DFT results

r2SCAN+rVV10 run on IrPt4Cu9Ga2 [#65] finished: crystallographic density Dx = 13.58 g/cm³, E_compound − E_competing phases = 74 meV atom⁻¹, cohesive energy per atom = 4.92 eV per atom, total density of states (TDOS) at EF = 0.33 per eV per atom
DFT (r2SCAN) run on Sr2LaPt2 [#148] finished: crystallographic density Dx = 7.97 g/cm³, E_compound − E_competing phases = 33 meV atom⁻¹, cohesive energy per atom = 4.68 eV per atom, total density of states (TDOS) at EF = 0.64 per eV per atom
DFT (r2SCAN) run on YSc5N6 [#12] finished: crystallographic density Dx = 4.61 g/cm³, E_compound − E_competing phases = 39 meV atom⁻¹, cohesive energy per atom = 6.52 eV per atom
r2SCAN+U run on Li5Mn11O24 [#12] finished: crystallographic density Dx = 4.11 g/cm³, E_compound − E_competing phases = 34 meV atom⁻¹
DFT (r2SCAN) run on MgHfSe3 [#148] finished: crystallographic density Dx = 6.10 g/cm³, E_compound − E_competing phases = 60 meV atom⁻¹, cohesive energy per atom = 4.59 eV per atom
r2SCAN+D4 run on Lu2Te3 [#12] finished: crystallographic density Dx = 7.34 g/cm³, E_compound − E_competing phases = 56 meV atom⁻¹ [experiment: Lu2Te3 (orthorhombic, Fddd): density 7.8 g/cm³ (298 K)]
DFT (r2SCAN) run on YSF [#198] finished: crystallographic density Dx = 4.10 g/cm³, E_compound − E_competing phases = 28 meV atom⁻¹, cohesive energy per atom = 5.96 eV per atom [experiment: YSF (hexagonal β, P63/mmc): density 3.97 g/cm³ (X-ray density)]
optB86b-vdW run on PbBi2O4 [#1] finished: crystallographic density Dx = 9.00 g/cm³, E_compound − E_competing phases = 35 meV atom⁻¹
DFT (r2SCAN) run on TiNbWPb [#129] finished: crystallographic density Dx = 10.92 g/cm³, cohesive energy per atom = 5.47 eV per atom, total density of states (TDOS) at EF = 0.714 per eV per atom
DFT (r2SCAN) run on CoRhGe2 [P21/m] finished: crystallographic density Dx = 9.01 g/cm³, E_compound − E_competing phases = 18 meV atom⁻¹, cohesive energy per atom = 4.79 eV per atom, total density of states (TDOS) at EF = 0.31 per eV per atom
DFT (r2SCAN) run on Cs2InCrF6 [#225] finished: crystallographic density Dx = 4.80 g/cm³, E_compound − E_competing phases = 24 meV atom⁻¹, cohesive energy per atom = 4.13 eV per atom
DFT (r2SCAN) run on GdSn22TaO48 [#35] finished: crystallographic density Dx = 7.02 g/cm³, E_compound − E_competing phases = 20 meV atom⁻¹, cohesive energy per atom = 5.04 eV per atom